[In(SO4)(H2O)5]⁺ dissolved in water, octahedral, singlet, ligand bound by 1 sulfuryl O; ligand, in any protonation state: sulfate
functional: ωB97M-V/SMD//B3LYP-D4 with no outer waters
Wiberg bond order from In to the ligand's sulfuryl O: 0.43
lowest Wiberg bond order from In to water: 0.31
highest Wiberg bond order from In to water: 0.33